Computed values

Formula	Symmetry	Functional	Formation enthalpy [eV atom⁻¹]
Mg4Se3Te	P3m1, no. 156	GGA-PBE	-1.15